{"compound": "bare buckled-dimer Ge(100)-p(2×2) surface", "system": "band of the C-H stretch of CH3 bonded to N (the 3rd highest in wavenumber of 3 such; one mode per cell) at the reacting site after the step Hf(NMe2)4 → Hf(NMe2)3* + NMe2*, 1.3 nm² cell", "method": "rev-vdW-DF2", "remark": "the product may have lower forms", "harmonic frequency [cm^-1]": 2773}